First-principles data

PBEsol predicts that the tetragonal CrTaO4(110) surface [I41md] (7.0 Å thick film) has an ionization potential of 6.0 eV.

LDA gives an ultrathin sheet of tetragonal CaSnF2I2 [P4mm] (2 layers thick) (remark: doubtful) an ionization potential of 5.5 eV.

HSE06@PBE predicts that a sheet of In4Te2SeS [Pm] (2 layers) (remark: doubtful) has an ionization potential of 5.3 eV.

LDA predicts that an ultrathin sheet of rhombohedral MnBi2Te4 [R-3m] (1L) has an ionization potential of 4.8 eV.

PBE+D3(BJ) predicts that an ultrathin sheet of trigonal InGaSe2 [P3m1] (3 layers thick) (remark: doubtful) has an ionization potential of 5.3 eV.

PBE+D3(BJ) gives a sheet of 1T-SnSe2 [P-3m1] (1 layer) an ionization potential of 6.0 eV.

revPBE predicts that the (110) surface of TiSiO4 [I41md] (8.8 Å film) has an ionization potential of 7.5 eV.

LDA predicts that the tetragonal InGa4As5(100) surface [I-4] (13.7 Å thick film) has an ionization potential of 5.1 eV.

PBE+D3 gives a sheet of Sb2SeTe2 [R3m] (1 layer) (remark: doubtful) an ionization potential of 5.4 eV.

HSE06@PBE predicts that a film, in (010) orientation, of KO3Cl (approximately 8 Å thick) has an ionization potential of 7.7 eV.

PBEsol gives the (010) surface of NaLiAl2O4 [C2/m] (5.7 Å film) an ionization potential of 5.6 eV.

PBE+D3(BJ) gives a sheet of Sb2S3 [C2/m] (1 layer) an ionization potential of 6.1 eV.

HSE06 gives a neutral vacant selenium site (VSe) in a sheet of WSeTe (36 atoms per supercell) an ionization potential of 5.2 eV.

r²SCAN predicts that the B1 CaTe(110) surface (20.0 Å thick film) has an ionization potential of 4.5 eV.

HSE06 predicts that the rutile-type ZrO2(100) surface (9.7 Å thick film) has an ionization potential of 8.6 eV.

LDA gives the monoclinic HfZrO4(010) surface [P21/m] (5.4 Å thick film) an ionization potential of 5.9 eV.

LDA gives the wurtzite ZnS(11-20) surface [P63mc] (7.7 Å thick film) an ionization potential of 6.4 eV. As measured, ZnS (phase not stated) has an ionisation energy of 7.5 eV.

LDA gives an ultrathin sheet of trigonal Sc2Ge2S5 [P-3m1] (1L) an ionization potential of 6.3 eV.

PBE+D3(BJ) gives a sheet of AsPTe3 [C2/m] (3 layers) an ionization potential of 4.4 eV.

PBEsol gives the monoclinic Ge3Sn(110) surface [C2/m] (4.0 Å film with H-terminated surfaces) an ionization potential of 5.4 eV.

PBE+U predicts that the monoclinic Mg2Ti3O8(100) surface [C2/m] (4.9 Å thick film) has an ionization potential of 5.2 eV.

r²SCAN predicts that the A-type Y2O3(0001) surface (5.8 Å thick film) has an ionization potential of 6.7 eV.

PBE0@PBE gives a neutral vacant selenium site (VSe) in a sheet of CdSbSe3 (30 atoms per supercell) (remark: doubtful) an ionization potential of 6.5 eV.

PBEsol predicts that the orthorhombic Ta2O5(010) surface [Pmmn] (19.5 Å thick film) has an ionization potential of 5.6 eV.

PBE predicts that the trigonal GaAlN2(11-20) surface [P3m1] (9.5 Å thick film) has an ionization potential of 5.8 eV.

PBE predicts that the (100) surface of CdZn4STe4 [Imm2] (6.5 Å film) has an ionization potential of 5.4 eV.

LDA gives an ultrathin sheet of romarchite (SnO) (5 layers thick) an ionization potential of 4.5 eV. In the lab, SnO (P4/nmm) shows an ionisation energy of 4.65 eV (film, p-type, measured in air, photoelectron spectroscopy in air).

r²SCAN predicts that the (100) surface of HgSO4 [Pmn21] (13.1 Å film) has an ionization potential of 7.8 eV.

r²SCAN gives the tetragonal KAg2AsO4(100) surface [I-42m] (8.8 Å thick film) an ionization potential of 5.5 eV.

HSE06 predicts that the GaSb-I(110) surface (8.6 Å thick film) has an ionization potential of 4.9 eV. As measured, it has an ionisation energy of 4.79 eV (single crystal, (110) face, 1x1 surface).

PBE predicts that a sheet of Sb4S3SeTe2 (remark: doubtful) has an ionization potential of 5.1 eV.

LDA gives a sheet of InGaS2 [P63mc] (4 layers) (remark: doubtful) an ionization potential of 6.5 eV.